- rhombohedral BaO3Ti [R3m], Nb incorporated on the Ti sublattice, in the growth that favours it most, with chemical potentials relative to the elements of 0 eV for Nb and -1.25 eV for Ti: r2SCAN with HSE06 band edges (remark: not checked against measurements) formation energy with Fermi level at valence band top (charge +1) -3.29 eV, formation energy with Fermi level in mid gap -1.31 eV
- rhombohedral Bi2Se3, interstitial P atom, in the growth that favours it most, with chemical potentials relative to the elements of 0 eV for P: r2SCAN+rVV10 with HSE06 band edges (remark: a lower state may be missing; not checked against measurements) formation energy with Fermi level at valence band top (charge +4) 0.35 eV, formation energy with Fermi level at valence band top (charge +3) 0.30 eV, formation energy with Fermi level at valence band top (charge +2) 1.00 eV, formation energy with Fermi level at valence band top (charge +1) 1.60 eV, formation energy with Fermi level at valence band top (charge 0) 2.31 eV, formation energy with Fermi level at valence band top (charge -1) 2.92 eV